Calculated properties

| compound | case | method | remark | 0 K thermochemical threshold energy [eV] |
|---|---|---|---|---|
| gas-phase dissociative ionization e⁻ + SiMe(NMe2)3 → SiMe(NMe2)2 + NMe2⁺ + 2 e⁻ | - | PBE0-D3(BJ)//ωB97X-D3(BJ) | not checked against measurements; a ground state's spin is unsure; the ion is taken intact, though it has a lower isomer | 12.64 |
| gas-phase dissociative ionization e⁻ + SiMe3F → SiMe3⁺ + F + 2 e⁻ | - | r2SCAN-D4//ωB97X-D3(BJ) | not checked against measurements | 13.01 |
| the gas-phase dissociative ionization e⁻ + W(CO)2(NH3) → W(CO)2⁺ + NH3 + 2 e⁻ | - | PBE0-D3(BJ)//ωB97X-D3(BJ) | not checked against measurements; a ground state's spin is unsure | 8.86 |
| CuCl⁻ formation from gaseous CuCl(PH₃) by electron-induced dipolar dissociation with loss of PH₃⁺ | - | ωB97M-V//ωB97X-D3(BJ) | not checked against measurements | 10.20 |
| gas-phase dissociative ionization e⁻ + Si(O)Me → SiO + CH3⁺ + 2 e⁻ | - | PBE0-D3(BJ)//ωB97X-D3(BJ) | not checked against measurements | 11.13 |
| the gas-phase dissociative ionization e⁻ + FeH(CO)4 → Fe(CO)4 + H⁺ + 2 e⁻ | - | B2GP-PLYP-D3(BJ)//ωB97X-D3(BJ) | not checked against measurements; a ground state's spin is unsure; spin-contaminated | 16.66 |
| gas-phase dissociative electron attachment e⁻ + MgH(NEtMe) → Mg(NEtMe) + H⁻ | - | r2SCAN-D4//ωB97X-D3(BJ) | not checked against measurements | 2.17 |
| dissociative (e,2e) ionization of gas-phase Ru(OH) to Ru⁺ and neutral OH | - | PBE0-D3(BJ)//ωB97X-D3(BJ) | not checked against measurements; an atom's spin-orbit lowering may be too small | 10.50 |
| dissociative electron capture by gaseous BCl(NH₂)₂ to form the BCl(NH₂)⁻ anion and neutral NH₂ | - | ωB97M-V//ωB97X-D3(BJ) | not checked against measurements | 4.83 |
| gas-phase dissociative electron attachment e⁻ + ScMe2(OH) → ScMe2 + OH⁻ | - | r2SCAN-D4//ωB97X-D3(BJ) | not checked against measurements | 3.75 |
| gas-phase dissociative electron attachment e⁻ + Me2C=CH2 → CH3C(CH)CH3 + H⁻ | parent molecule: isobutene | CCSD(T)//ωB97X-D3(BJ) | not checked against measurements | 4.05 |
| electron-induced dipolar dissociation of gaseous CoH(CO)₃ into H⁻ and Co(CO)₃⁺ | - | ωB97M-V//ωB97X-D3(BJ) | not checked against measurements; unsure, as CCSD(T) disagrees | 8.32 |
| the gas-phase dissociative ionization e⁻ + MoMeF → MoF⁺ + CH3 + 2 e⁻ | - | PBE0-D3(BJ)//ωB97X-D3(BJ) | not checked against measurements | 10.45 |
| the gas-phase dissociative electron attachment e⁻ + InMe(NH2)2 → In(NH2)2⁻ + CH3 | - | ωB97M-V//ωB97X-D3(BJ) | not checked against measurements | 0.98 |
| the gas-phase dissociative electron attachment e⁻ + Nb(O)H → NbH⁻ + O | - | r2SCAN-D4//ωB97X-D3(BJ) | not checked against measurements; a ground state's spin is unsure | 7.07 |
| the gas-phase ion-pair formation e⁻ + AlCl(NH2) → AlCl⁺ + NH2⁻ + e⁻ | - | PBE0-D3(BJ)//ωB97X-D3(BJ) | not checked against measurements | 11.11 |
| gas-phase dissociative electron attachment e⁻ + Rh(hfac)(CO)2 → Rh(CO)2⁻ + hfac | hfac: hexafluoroacetylacetonato | r2SCAN-D4//ωB97X-D3(BJ) | not checked against measurements | 2.26 |
| the gas-phase dissociative ionization e⁻ + Al(CF3)3 → Al(CF3)2⁺ (rearranged) + CF3 + 2 e⁻ | - | ωB97M-V//ωB97X-D3(BJ) | not checked against measurements | 8.28 |
| dissociation of an isolated ZrCl₃I molecule into ZrCl₃ and I⁻ upon capture of a free electron | - | PBE0-D3(BJ)//ωB97X-D3(BJ) | not checked against measurements | 0.44 |
| OH⁺ + Cd + 2e⁻ fragmentation channel of gas-phase Cd(OH) under electron ionization | - | PBE0-D3(BJ)//ωB97X-D3(BJ) | not checked against measurements | 14.31 |
| the gas-phase dissociative electron attachment e⁻ + Mo(MeCp)(CO)2 → Mo(MeCp)(CO)⁻ + CO | - | PBE0-D3(BJ)//ωB97X-D3(BJ) | not checked against measurements; a ground state's spin is unsure | 1.47 |
| reaction CH₂FO(g) + e⁻ → HCHO⁺(g) + F(g) + 2e⁻ | parent molecule: fluoromethoxy radical | r2SCAN-D4//ωB97X-D3(BJ) | not checked against measurements | 12.74 |
| appearance of H⁺ from gaseous H₃PO₃ under electron impact (co-products: PO(OH)₂ + 2 e⁻) | parent molecule: phosphonic acid | PBE0-D3(BJ)//ωB97X-D3(BJ) | not checked against measurements | 17.40 |
| dissociation of an isolated NClBr₂ molecule into NClBr and Br⁻ upon capture of a free electron | - | r2SCAN-D4//ωB97X-D3(BJ) | not checked against measurements | -2.37 |
| reaction BClBr(g) + e⁻ → BCl⁻(g) + Br(g) | - | ωB97M-V//ωB97X-D3(BJ) | not checked against measurements | 2.65 |
| gas-phase dissociative electron attachment e⁻ + VCl3(NMe2) → VCl2(NMe2) + Cl⁻ | - | PBE0-D3(BJ)//ωB97X-D3(BJ) | not checked against measurements | -0.10 |
| gas-phase dissociative ionization e⁻ + Ni(CO)2(thf) → Ni(CO)2 + THF⁺ + 2 e⁻ | thf: tetrahydrofuran | B2GP-PLYP-D3(BJ)//ωB97X-D3(BJ) | not checked against measurements | 10.45 |
| gas-phase dissociative electron attachment e⁻ + SeCl(NHMe) → SeCl + NHMe⁻ | - | ωB97M-V//ωB97X-D3(BJ) | not checked against measurements | 2.07 |
| PtF(g) + e⁻ → Pt(g) + F⁻(g) | - | ωB97M-V//ωB97X-D3(BJ) | not checked against measurements; a ground state's spin is unsure | 0.27 |
| gas-phase dissociative electron attachment e⁻ + ZnMeBr → ZnBr⁻ + CH3 | - | B2GP-PLYP-D3(BJ)//ωB97X-D3(BJ) | not checked against measurements | 0.88 |
| appearance of F⁺ from gaseous SiFBr₃ under electron impact (co-products: SiBr₃ + 2 e⁻) | - | B2GP-PLYP-D3(BJ)//ωB97X-D3(BJ) | not checked against measurements | 23.68 |
| gas-phase dissociative ionization e⁻ + Te(OMe)2 → Te(OMe) + OCH3⁺ (rearranged) + 2 e⁻ | - | B2GP-PLYP-D3(BJ)//ωB97X-D3(BJ) | not checked against measurements | 9.53 |